ωB97M-V//r2SCAN+rVV10 gives the reaction Ga(C2H5)3(g) → Ga(C2H5)2* + C2H5* (dissociative adsorption; Ga(C2H5)2 goes to the P atom and C2H5 to the In atom) at two top atoms that face each other across a trough (bare In and bare P) on clean InP (110) facet (periodic surface cell, 1.47 nm²) (remark: r2SCAN+rVV10 missed its lab check on barriers) a transition-state energy relative to the adsorbed state of 0.13 eV, a transition state energy with respect to the isolated reactants of -1.39 eV, a ΔE‡_rev of 0.09 eV and a max(E$_{j}$ − E$_{i}$) over all states i and later states j of the reaction path of 0.13 eV. rev-vdW-DF2//r2SCAN+rVV10 gives the etch step CHF3(g) → CHF2 (on 1 As) + F (on 1 Ga) (CHF3 breaking its C-F bond) on bare GaAs(110) (1.35 nm² cell) (remark: not checked against measurements) an intrinsic activation barrier (referenced to the adsorbed reactants) of 1.23 eV, a barrier height relative to the separated reactants of 1.01 eV, a backward activation energy E$_{a}$,b of 1.63 eV and an overall forward barrier (maximum energy rise between any two states in reaction order) of 1.23 eV. RPBE//r2SCAN+rVV10 predicts that the etch step (*Si)2(*SiI)SiI → the surface without it + SiI2(g) (SiI2 leaving, with its neighbour's I) on Si(100)-(2×1), with one I on each dimer atom (1.18 nm² cell) (remark: r2SCAN+rVV10 missed its lab check on barriers; for the first to leave a perfect terrace; includes the strain of a crowded layer; the saddle may be that of another motion) has an activation barrier of 3.07 eV. RPBE//r2SCAN+rVV10 predicts that the reaction CH3* + H* → CH4(g) (recombinative desorption) at the two atoms of one dimer (Si-CH3 and Si-H) on otherwise H-covered 3C-SiC(001)-2×1 (1.52 nm² cell) (remark: r2SCAN+rVV10 missed its lab check on barriers; a higher saddle may lie on the way; other bonds change too) has an activation barrier of 3.37 eV and a ΔE‡_rev (adsorbed products) of 1.22 eV. rev-vdW-DF2//r2SCAN+rVV10 predicts that the ligand transfer F* + SiHCl(CH3)2 → Cl* + SiHF(CH3)2, which hands Cl to a top Cd atom (originally bonded to 7 F) on CdF2(111) (1.50 nm² cell) (remark: r2SCAN+rVV10 missed its lab check on barriers) has a ΔE‡ relative to the adsorbed state of 0.27 eV, a TS energy relative to separated reactants of -0.14 eV and a barrier for the reverse step, starting from the adsorbed products of 1.26 eV. ωB97M-V//r2SCAN+rVV10 gives the ligand transfer F* + CCl4 → Cl* + CFCl3, which hands Cl to a top Hf atom (originally bonded to 6 F) on (100) facet of HfF$_{4}$ (1.52 nm^2 surface supercell) (remark: r2SCAN+rVV10 missed its lab check on barriers) a ΔE‡ relative to the adsorbed state of 0.51 eV, a TS energy relative to separated reactants of 0.06 eV and an E$_{a}$,rev (from an intermediate) of 0.36 eV. r2SCAN+rVV10 gives the reaction F* + BF2* → BF3 (ligand's removal by a reducing agent's fragment; following BF3 → BF2* + F*; the grafted B is bonded to three Ta of the surface) on uncovered Ta(110) surface (periodic surface cell, 1.23 nm²) (remark: not checked against measurements) an activation barrier of 0.78 eV and a ΔE‡_rev (adsorbed products) of 0.07 eV. r2SCAN+rVV10 gives the etch step HCl(g) → Cl (on 1 Ti) + H (on 1 O), with the surface's Ti-F formed (HCl splitting its H-Cl bond, starting over Ti and O) on fluorinated anatase-phase TiO$_{2}$(001) with 4.7 nm⁻² of terminal F (1.28 nm^2 surface supercell) (remark: not checked against measurements) a ΔE‡ relative to the adsorbed state of 0.16 eV, a TS energy relative to separated reactants of -0.11 eV, an activation barrier in the reverse direction of 0.57 eV and a largest cumulative energy rise between any state and a later one on the reaction pathway of 0.16 eV. HSE06-D3(BJ)//r2SCAN+rVV10 gives the reaction H* + H* → H2(g) (recombinative desorption) at two bonded surface atoms (Al-H and As-H) on otherwise adsorbate-free AlAs(110) (slab area 1.36 nm² per cell) (remark: r2SCAN+rVV10 missed its lab check on barriers; a higher saddle may lie on the way) an activation energy of 1.24 eV and a ΔE‡_rev (adsorbed products → TS) of 1.11 eV. r2SCAN+rVV10 gives the reaction SiH3* → SiH2* + H* (further dissociation; following SiH3(NiPr2) → SiH3* + NiPr2*; the grafted Si is bonded to one O of the surface) on clean α-Al$_{2}$O$_{3}$(0001) surface (periodic surface cell, 1.37 nm²) (remark: not checked against measurements) an activation barrier of 0.30 eV and a ΔE‡_rev of 0.79 eV. rev-vdW-DF2//r2SCAN+rVV10 gives the reaction O-Mn(C5H5)* + HCOOH → O-Mn(O2CH)* + CpH (co-reactant's ligand exchange; following O-H* + MnCp2 → O-Mn(C5H5)* + CpH; the grafted Mn is bonded to one O and one OH of the surface) on α-cristobalite SiO$_{2}$(101) with 4.9 single Si-OH groups per nm² (periodic surface cell, 1.63 nm²) (remark: r2SCAN+rVV10 missed its lab check on barriers; the reference surface isn't in its lowest form; the reference surface relaxed to a lower form; the surface rearranged as it relaxed) a transition-state energy relative to the adsorbed state of 0.35 eV, a transition state energy with respect to the isolated reactants of -0.55 eV, a ΔE‡_rev (adsorbed products) of 0.51 eV and an E$_{a}$,overall incl. desorption (largest energy increase from any state to a later one) of 0.61 eV. HSE06-D3(BJ)//r2SCAN+rVV10 with a CCSD(T) cluster correction gives the reaction N-H* + BEt3 → N-BEt2* + C2H6 (first ligand exchange) on NH$_{2}$/NH-terminated β-Si$_{3}$N$_{4}$(0001) (6.0 and 6.0 nm⁻², respectively) (slab area 1.50 nm² per cell) (remark: r2SCAN+rVV10 missed its lab check on barriers) a transition-state energy above the adsorbed reactants of 1.75 eV, an E$_{TS}$ relative to the separated reactants of 0.67 eV, a ΔE‡_rev (adsorbed products → TS) of 2.50 eV and an overall ΔE‡ including the desorption step (greatest rise from any state to any that follows it) of 1.75 eV. PBE0-D3(BJ) on r2SCAN+rVV10 geometries predicts that the reaction Ge-Ge + NH3 → Ge-NH2 + H-Ge of one molecule with one Ge-Ge bond in vitreous GeSe (typical-bond average, N = 3) (remark: barely checked against measurements; a learned potential made the glass; probably about 0.2 eV too low, to judge by coupled cluster on molecules; many such bonds gave no path; at some sites the attacked bond doesn't fully break; at some sites it includes the molecule's move from another atom, where it may react more easily) has an activation barrier ΔE‡ referenced to the molecule's most stable precursor state at the bond of 2.11 eV. HSE06-D3(BJ)//r2SCAN+rVV10 with a ωB97M-V cluster correction predicts that the etch step (*Ge)2(*SiH)Ge• + HCl(g) → (*Ge)2(*SiH)GeCl + H(g) (the dangling bond taking Cl from HCl) on Si0.5Ge0.5(100)-(2×1), with one H on each dimer atom (1.22 nm² cell) (remark: r2SCAN+rVV10 missed its lab check on barriers; one random arrangement of the alloy; semilocal DFT tends to lower or remove radicals' barriers) has an intrinsic activation barrier (referenced to the adsorbed reactants) of 1.28 eV, a barrier height relative to the separated reactants of 1.09 eV, a ΔE‡_rev (adsorbed products → TS) of 0.24 eV and an effective activation energy E$_{a}$,eff (largest rise from any state to any subsequent state, desorption included) of 1.28 eV. HSE06-D3(BJ)//r2SCAN+rVV10 gives the reaction O-InMe2* + H2O → O-InMe(OH)* + CH4 (co-reactant's ligand exchange; following O-H* + InMe3 → O-InMe2* + CH4; the grafted In is bonded to one O and one OH of the surface) on hydroxylated monoclinic HfO2(-111), with 2.3 terminal OH and 2.3 bridging OH per nm² (1.31 nm² cell) (remark: r2SCAN+rVV10 missed its lab check on barriers; a higher saddle may lie on the way; a lower path may exist; the barrier may be largely the molecule's release from another site) a transition-state energy above the adsorbed reactants of 1.26 eV, an E$_{TS}$ relative to the separated reactants of -0.05 eV and a ΔE‡_rev (adsorbed products → TS) of 1.74 eV. HSE06-D3(BJ)//r2SCAN+rVV10 gives the etch step (*C)2(*CH)CH + HF(g) → (*C)2CHF + *CH2 (HF breaking the C-C dimer bond) on diamond(100)-(2×1), with one H on each dimer atom (1.01 nm² cell) (remark: r2SCAN+rVV10 missed its lab check on barriers) an intrinsic activation barrier (referenced to the adsorbed reactants) of 3.00 eV, a barrier height relative to the separated reactants of 2.87 eV and a backward activation energy E$_{a}$,b of 1.34 eV. RPBE//r2SCAN+rVV10 predicts that the reaction MgCp2 → Mg(C5H5)* + C5H5* (dissociative adsorption) on bare Ge(100), with buckled dimers (p(2×2)) (1.28 nm² cell) (remark: r2SCAN+rVV10 missed its lab check on barriers) has an activation energy from an intermediate of 1.00 eV, a transition state energy with respect to the isolated reactants of 1.13 eV, a reverse reaction barrier measured from an intermediate of 0.30 eV and a max(E$_{j}$ − E$_{i}$) over all states i and later states j of the reaction path of 1.13 eV. r2SCAN on r2SCAN+rVV10 geometries predicts that the reaction Se-Se + CH3OH → Se-OCH3 + H-Se of one molecule with one Se-Se bond in vitreous GeSe$_{2}$ (bond with the minimum transition-state energy among those sampled) (remark: barely checked against measurements; a learned potential made the glass; probably about 0.2 eV too low, to judge by coupled cluster on molecules; a higher saddle may lie on the way) has an activation barrier ΔE‡ referenced to the molecule's most stable precursor state at the bond of 1.70 eV. HSE06-D3(BJ)//r2SCAN+rVV10 gives the ligand transfer F* + SiCl3(CH3) → Cl* + SiFCl2(CH3), which hands Cl to a top Zn atom (originally bonded to 5 F) on (110) facet of ZnF$_{2}$ (1.65 nm^2 surface supercell) (remark: r2SCAN+rVV10 missed its lab check on barriers) a ΔE‡ relative to the adsorbed state of 0.78 eV, a TS energy relative to separated reactants of -0.16 eV and a barrier for the reverse step, starting from the adsorbed products of 1.01 eV. rev-vdW-DF2//r2SCAN+rVV10 gives the reaction WF6 → WF5* + F* (dissociative adsorption) on bare RuO$_{2}$ film surface, (110) orientation (periodic surface cell, 1.18 nm²) (remark: r2SCAN+rVV10 missed its lab check on barriers; its electronic state is in doubt; r2SCAN+rVV10's magnetism here may be an artefact) a transition-state energy relative to the adsorbed state of 0.04 eV, a transition state energy with respect to the isolated reactants of -1.04 eV, a ΔE‡_rev of 0.50 eV and a max(E$_{j}$ − E$_{i}$) over all states i and later states j of the reaction path of 0.04 eV. rev-vdW-DF2 on r2SCAN+rVV10 geometries predicts that the reaction Si-O + CH3OH → Si-OCH3 + H-O of one molecule with one Si-O bond in OH-containing amorphous SiO$_{2}$ (OH/Si molar ratio 1/6, cell composition Si$_{36}$O$_{75}$H$_{6}$) (bond with the minimum transition-state energy among those sampled) (remark: barely checked against measurements; the glass is a bond-switching model; probably about 0.2 eV too low, to judge by coupled cluster on molecules) has an activation barrier ΔE‡ referenced to the molecule's most stable precursor state at the bond of 0.73 eV. HSE06-D3(BJ)//r2SCAN+rVV10 predicts that the reaction O-H* + Ta(NMe2)5 → O-Ta(NMe2)4* + HNMe2 (first ligand exchange) on hydroxylated cubic bixbyite In$_{2}$O$_{3}$(111) with 3.4 bridging OH groups per nm² (periodic surface cell, 1.78 nm²) (remark: r2SCAN+rVV10 missed its lab check on barriers; a barrierless path may exist) has a transition-state energy relative to the adsorbed state of 0.16 eV and a transition state energy with respect to the isolated reactants of -1.37 eV. ωB97M-V//r2SCAN+rVV10 gives the etch step (*F)(*SbH)GaF2 → the surface without it + GaF3(g) (GaF3 leaving; once the site has reacted with 3 HF) on unpassivated GaSb(110) surface (1.58 nm^2 surface supercell) (remark: not checked against measurements; no saddle was found) an activation barrier of 1.63 eV. HSE06-D3(BJ)//r2SCAN+rVV10 gives the reaction C2H5* → H* + C2H4(g) (β-hydride elimination; the group's β H atom goes to a surface Sb atom that is three or more bonds from its site) at two bonded surface atoms (In-C2H5 and bare Sb) on InSb (110) surface, otherwise clean (periodic surface cell, 1.80 nm²) (remark: not checked against measurements) an activation energy from the start of the reaction path of 1.66 eV, a ΔE‡_rev (adsorbed products) of 0.09 eV and an E$_{a}$,overall incl. desorption (largest energy increase from any state to a later one) of 1.81 eV. ωB97M-V//r2SCAN+rVV10 predicts that the ligand transfer F* + AlCl(CH3)2 → Cl* + AlF(CH3)2, which hands Cl to a top Zr atom (originally bonded to 6 F) on ZrF$_{4}$ (β polymorph), ($\bar{1}$11) surface (1.80 nm^2 surface supercell) (remark: r2SCAN+rVV10 missed its lab check on barriers; a barrierless path may exist; a higher saddle may lie on the way; a lower path may exist) has a ΔE‡ relative to the adsorbed state of 0.74 eV, a TS energy relative to separated reactants of -0.59 eV, a barrier for the reverse step, starting from the adsorbed products of 0.80 eV and an E$_{a}$,overall (largest rise from any state to a later one, incl. desorption) of 1.48 eV. HSE06-D3(BJ)//r2SCAN+rVV10 gives the etch step SOCl2(g) → Cl (on 2 La) + SOCl (on 1 La and 1 O), with the surface's La-O formed (SOCl2 breaking its S-Cl bond) on bare hexagonal La$_{2}$O$_{3}$(0001) (supercell cross-section 1.20 nm²) (remark: not checked against measurements; a barrierless path may exist; the path starts from an adduct; the saddle covers only a later part of the step) an intrinsic activation barrier (referenced to the adsorbed reactants) of 0.03 eV and a barrier height relative to the separated reactants of -1.13 eV. rev-vdW-DF2 on r2SCAN+rVV10 geometries predicts that the reaction Zn-O + H2O → Zn-OH + H-O of one molecule with one Zn-O bond in vitreous ZnSnO$_{3}$ (at one 1.98 Å bond picked for a low product, with the attacked Zn bonded to 5 O, and the leaving O to 2 Zn and 2 Sn at angles of 94°, 102° and 108° to the bond) (remark: barely checked against measurements; a learned potential made the glass; other bonds change too; probably about 0.2 eV too low, to judge by coupled cluster on molecules; the search is unsure in glasses with a metal; includes the molecule's move from another atom, where it may react more easily; the attacked bond doesn't fully break) has an activation barrier ΔE‡ referenced to the molecule's most stable precursor state at the bond of 1.49 eV. HSE06-D3(BJ)//r2SCAN+rVV10 gives the ligand transfer F* + HI → I* + HF, which hands I to a top Li atom (originally bonded to 5 F) on (100) facet of LiF (1.18 nm^2 surface supercell) (remark: r2SCAN+rVV10 missed its lab check on barriers; no saddle was found; the ligand ends on another atom) a ΔE‡ relative to the adsorbed state of 0.50 eV. HSE06-D3(BJ)//r2SCAN+rVV10 predicts that the reaction NH2* + MeOH → OMe* + NH3 (surface group's replacement) on GaN(10$\bar{1}$0) with every surface Ga capped by one NH$_{2}$ and every surface N by one H (slab area 0.99 nm² per cell) (remark: not checked against measurements) has a transition-state energy above the adsorbed reactants of 1.04 eV, an E$_{TS}$ relative to the separated reactants of 0.40 eV and a ΔE‡_rev (adsorbed products → TS) of 1.04 eV. HSE06-D3(BJ)//r2SCAN+rVV10 gives the reaction O-AlMe2* + H2O → O-AlMe(OH)* + CH4 (co-reactant's ligand exchange; following O-H* + AlMe3 → O-AlMe2* + CH4; the grafted Al is bonded to one O and one OH of the surface) on amorphous Ta$_{2}$O$_{5}$ with a surface OH density of 4.7 nm⁻² (slab area 1.27 nm² per cell) (remark: r2SCAN+rVV10 missed its lab check on barriers; a lower path may exist; one patch of a glass that a learned potential made) a transition-state energy above the adsorbed reactants of 1.10 eV, an E$_{TS}$ relative to the separated reactants of 0.24 eV and a reverse activation energy from an intermediate of 1.79 eV. r2SCAN+rVV10 gives the reaction O-H* + SiH3(NiPr2) → O-SiH3* + HNiPr2 (first ligand exchange) on hydroxylated MgO(111), with 13.1 bridging OH per nm² (slab area 0.91 nm² per cell) (remark: this method missed its lab check on barriers; a higher saddle may lie on the way; a lower path may exist) a transition-state energy above the adsorbed reactants of 0.83 eV, an E$_{TS}$ relative to the separated reactants of 0.27 eV, a ΔE‡_rev (adsorbed products → TS) of 1.95 eV and an overall ΔE‡ including the desorption step (greatest rise from any state to any that follows it) of 0.83 eV. RPBE//r2SCAN+rVV10 predicts that the reaction Zr(NEtMe)4 → Zr(NEtMe)3* + NEtMe* (dissociative adsorption) on bare TiN film surface, (100) orientation (periodic surface cell, 1.16 nm²) (remark: r2SCAN+rVV10 missed its lab check on barriers; a higher saddle may lie on the way; crowded by its periodic images; the saddle covers only a later part of the step) has a transition-state energy relative to the adsorbed state of 1.04 eV, a transition state energy with respect to the isolated reactants of 2.32 eV and a max(E$_{j}$ − E$_{i}$) over all states i and later states j of the reaction path of 2.32 eV.